VMoP2 (space group P-3m1) / MACE-MPA-0 (machine-learned potential) / G_VRH: 155.0 GPa / Young's modulus E in the Hill approximation: 379.4 GPa / elastic stiffness coefficient c11: 354.0 GPa / elastic stiffness coefficient c12: 143.0 GPa / elastic stiffness coefficient c13: 145.5 GPa / elastic stiffness coefficient c33: 511.5 GPa